Computed values

Q: What does r²SCAN+rVV10 give for CF2 adsorbed on the clean p(2×2) Si0.5Ge0.5(100) surface with buckled dimers (associative (non-dissociative) adsorption at 0.82 nm⁻²) (remark: one random arrangement of the alloy)?
A: The shortest bond from adsorbate C to surface Ge is 2.08 Å, the shortest bond from adsorbate C to surface Si is 1.93 Å and the largest change in C-F bond length on adsorption is 0.046 Å.

Task: estimate the r²SCAN+rVV10 result for CF3/Ge(100)-p(2×2), clean surface with buckled dimers (associative (non-dissociative) adsorption at 0.78 nm⁻²).
Answer: shortest bond from adsorbate C to surface Ge 2.02 Å and largest change in C-F bond length on adsorption 0.037 Å